cleavage of the WCl(OH)–Cl bond in gas-phase WCl$_2$(OH) by B2GP-PLYP-D3(BJ)//ωB97X-D3(BJ) (remark: not checked against measurements; a ground state's spin is unsure) → bond dissociation energy D_0 4.23 eV
the gas-phase dissociation GaH2(NH3) → GaH(NH3) + H by r2SCAN-D4//ωB97X-D3(BJ) (remark: not checked against measurements) → bond dissociation energy D_0 2.14 eV
loss of NH$_2$ from WCl$_5$(NH$_2$) to give WCl$_5$ in the gas phase by B2GP-PLYP-D3(BJ)//ωB97X-D3(BJ) (remark: not checked against measurements) → bond dissociation energy D_0 2.47 eV
gas-phase dissociation AsH(tBu) → AsH + tBu by CCSD(T)//ωB97X-D3(BJ) (remark: not checked against measurements) → bond dissociation energy D_0 2.21 eV
gas-phase dissociation Mo(NtBu)2(OH)2 → Mo(NtBu)2(OH) + OH by r2SCAN-D4//ωB97X-D3(BJ) (remark: not checked against measurements) → bond dissociation energy D_0 4.42 eV
loss of PF$_3$ from Rh(PF$_3$)$_3$ to give Rh(PF$_3$)$_2$ in the gas phase by ωB97M-V//ωB97X-D3(BJ) (remark: not checked against measurements) → bond dissociation energy D_0 1.28 eV
gas-phase dissociation SiMe2Ph → SiMe2 + Ph by ωB97M-V//ωB97X-D3(BJ) (remark: not checked against measurements) → bond dissociation energy D_0 3.08 eV
the gas-phase dissociation MoCpBr → MoCp + Br by ωB97M-V//ωB97X-D3(BJ) (remark: not checked against measurements) → bond dissociation energy D_0 4.61 eV
gas-phase dissociation BCl2(NMe2) → BCl(NMe2) + Cl by r2SCAN-D4//ωB97X-D3(BJ) (remark: not checked against measurements) → bond dissociation energy D_0 4.99 eV
cleavage of the RhI–I bond in gas-phase RhI$_2$ by B2GP-PLYP-D3(BJ)//ωB97X-D3(BJ) (remark: not checked against measurements; a ground state's spin is unsure) → bond dissociation energy D_0 1.85 eV
gas-phase dissociation GaMe3(OH2) → GaMe3 + H2O by r2SCAN-D4//ωB97X-D3(BJ) (remark: not checked against measurements) → bond dissociation energy D_0 0.42 eV
gas-phase dissociation MoCpCl2 → MoCpCl + Cl by B2GP-PLYP-D3(BJ)//ωB97X-D3(BJ) (remark: not checked against measurements) → bond dissociation energy D_0 3.78 eV
gas-phase dissociation SiMe3(OAc) → SiMe3 + OAc by B2GP-PLYP-D3(BJ)//ωB97X-D3(BJ) (remark: not checked against measurements) → bond dissociation energy D_0 5.24 eV
the gas-phase dissociation FeCp(CO) → FeCp + CO by ωB97M-V//ωB97X-D3(BJ) (remark: not checked against measurements; a ground state's spin is unsure) → bond dissociation energy D_0 1.68 eV
the gas-phase dissociation AlMe2(OH) → AlMe(OH) + CH3 by B2GP-PLYP-D3(BJ)//ωB97X-D3(BJ) (remark: not checked against measurements) → bond dissociation energy D_0 3.45 eV
cleavage of the InI–Br bond in gas-phase InBrI by r2SCAN-D4//ωB97X-D3(BJ) (remark: not checked against measurements) → bond dissociation energy D_0 1.76 eV